[AM05] cubic Al2 In1 Sn1 [Fm3̄m], on the lattice of InGa2Sn: calculated E_gap = 0.00 eV
[HSE] SnZnSe2 [R3m], on the lattice of SnZnS2: calculated E_gap = 0.80 eV